Calculated properties

[harmonic transition-state theory on rev-vdW-DF2] the reaction MoCl5* → MoCl4* + Cl* on Mo(110) precovered with 10.7 NH per nm², 1.12 nm² cell (remark: this method missed its lab check on clean surfaces' barriers; the barrier may be too high, as the path starts above the reactants' lowest state; the layer rearranges into a higher form than its reference, and a lower one may exist; may be too fast, as any rise to the separated fragments isn't counted): log10 of the reaction probability per collision from the gas (300 °C, if the layer doesn't block it) = 0.0
[harmonic transition-state theory on rev-vdW-DF2] NH3* → NH2* + H* on Ru(0001) already carrying 2.0 × 10¹⁴ CH2CHCHCH2/cm², lateral cell area: 1.02 nm² (remark: this method missed its lab check on clean surfaces' barriers; any barrier to entering the layer is left out): log10 of the reaction probability per collision from the gas (300 °C, if the layer doesn't block it) = -3.9
[harmonic transition-state theory on r2SCAN+rVV10//rev-vdW-DF2] ZnCl2* → ZnCl* + Cl* on Rh(111) precovered with 11.9 Zn/nm², lateral cell area: 1.01 nm² (remark: the same calculation in rev-vdW-DF2 missed its lab check on clean surfaces' barriers; the surface itself rearranges; the slab's lower magnetic state isn't used): log10 of the reaction probability per collision from the gas (300 °C) = 0.0